First-principles data

According to PBEsol, orthorhombic Ti3Ru3Ni2Al2 (Amm2) has a density of states within about 0.2 eV of the Fermi level of 0.667 states/eV per atom, a shear modulus (Hill average) of 93.46 GPa, a Young's modulus (Hill average) of 243.7 GPa, a Poisson's ratio (Hill average) of 0.304, a longitudinal speed of sound in a polycrystal of 6.557 km/s and a transverse speed of sound in a polycrystal of 3.481 km/s.

According to PBEsol, TaPt2Ni (Pmmn) has a density of states within about 0.2 eV of the Fermi level of 0.502 states/eV per atom, a shear modulus (Hill average) of 105.2 GPa, a Young's modulus (Hill average) of 280.4 GPa, a Poisson's ratio (Hill average) of 0.332, a longitudinal speed of sound in a polycrystal of 4.781 km/s and a transverse speed of sound in a polycrystal of 2.398 km/s.

At the HSE06 level, the tetragonal ScSnTe (100) surface (P4/nmm) (10.1 Å thick layer) shows a density of states within about 0.2 eV of the Fermi level of 0.443 states/eV per atom.

At the HSE06 level, the orthorhombic Sr2Au2Sb (100) surface (Immm) (11.4 Å thick layer) shows a density of states within about 0.2 eV of the Fermi level of 0.254 states/eV per atom.

According to HSE06, the orthorhombic HfCoSi2 (001) surface (Cmcm) (5.8 Å thick layer) has a density of states within about 0.2 eV of the Fermi level of 0.374 states/eV per atom.

According to PBEsol, the (11-20) surface of ScZrN2 (R-3m) (9.6 Å film) (remark: doubtful) has a density of states within about 0.2 eV of the Fermi level of 0.409 states/eV per atom.

At the PBEsol level, the tetragonal La5Ag4Cu (110) surface (P4/mmm) (5.2 Å thick layer) shows a density of states within about 0.2 eV of the Fermi level of 1.575 states/eV per atom.

At the optPBE-vdW level, the orthorhombic MoCoNi2Si5 (010) surface (Imm2) (3.8 Å thick layer) shows a density of states within about 0.2 eV of the Fermi level of 0.768 states/eV per atom.

At the vdW-DF2 level, the tetragonal Nb4GaGe (101) surface (P4/mcc) (4.0 Å thick layer) shows a density of states within about 0.2 eV of the Fermi level of 1.018 states/eV per atom.

According to HSE06, the monoclinic Ti2NiAs (100) surface (P2_1/m) (9.3 Å thick layer) has a density of states within about 0.2 eV of the Fermi level of 0.585 states/eV per atom.

According to r2SCAN+rVV10, the rhombohedral BaIrNiZn (11-20) surface (R3m) (8.5 Å thick layer) has a density of states within about 0.2 eV of the Fermi level of 0.707 states/eV per atom.

At the r2SCAN level, the tetragonal NiAu4Cu5 (101) surface (P4/mmm) (11.0 Å thick layer) (remark: doubtful) shows a density of states within about 0.2 eV of the Fermi level of 0.500 states/eV per atom.

According to HISS, the tetragonal LaAu2Ag2 (100) surface (I4/mmm) (8.0 Å thick layer) (remark: doubtful) has a density of states within about 0.2 eV of the Fermi level of 0.348 states/eV per atom.

According to HSE03, a film with its surfaces parallel to the (101) planes of YNi2Cu4 (thickness t ≈ 8 Å (ordered-cell indices), Au substitution at the outermost Cu sites) has a density of states within about 0.2 eV of the Fermi level of 0.407 states/eV per atom.

According to SG4, the orthorhombic Ag2AsSe3 (010) surface (Imm2) (12.0 Å thick layer) has a density of states within about 0.2 eV of the Fermi level of 0.425 states/eV per atom.

According to HSE06, the hexagonal Ni3C (11-20) surface (P6_322) (6.8 Å thick layer) has a density of states within about 0.2 eV of the Fermi level of 0.365 states/eV per atom.

According to PBEsol, a (010) film of IrTe5 (about 8 Å thick) has a density of states within about 0.2 eV of the Fermi level of 0.620 states/eV per atom.

At the PBEsol level, trigonal ordered CaAuP0.5Sb0.5 (P3m1) shows a density of states within about 0.2 eV of the Fermi level of 0.123 states/eV per atom, a shear modulus (Hill average) of 30.83 GPa, a Young's modulus (Hill average) of 79.01 GPa, an elastic constant C11 of 148.7 GPa, an elastic constant C12 of 83.92 GPa and an elastic constant C13 of 29.76 GPa.

According to LDA, the (101) surface of Sc3Ir2Zn (P4/mmm) (6.1 Å film) (remark: doubtful) has a density of states within about 0.2 eV of the Fermi level of 1.062 states/eV per atom.

According to TASK, the rhombohedral CaTaN2 (10-10) surface (R-3m) (5.4 Å thick layer) has a density of states within about 0.2 eV of the Fermi level of 0.256 states/eV per atom.

At the r2SCAN-L level, Zr4Al (I4/m) shows a density of states within about 0.2 eV of the Fermi level of 1.258 states/eV per atom.

At the r2SCAN level, the orthorhombic Ag2ClF2 (001) surface (Fddd) (7.1 Å thick layer) shows a density of states within about 0.2 eV of the Fermi level of 0.408 states/eV per atom.

At the PBEsol level, W3CrB4 (Imm2) shows a density of states within about 0.2 eV of the Fermi level of 0.436 states/eV per atom, a shear modulus (Hill average) of 215.4 GPa, a Young's modulus (Hill average) of 536.0 GPa, a Poisson's ratio (Hill average) of 0.244, a longitudinal speed of sound in a polycrystal of 6.809 km/s and a transverse speed of sound in a polycrystal of 3.961 km/s.

At the PBEsol level, the tetragonal SrMg2Zn2 (100) surface (I4/mmm) (6.6 Å thick layer) shows a density of states within about 0.2 eV of the Fermi level of 0.641 states/eV per atom.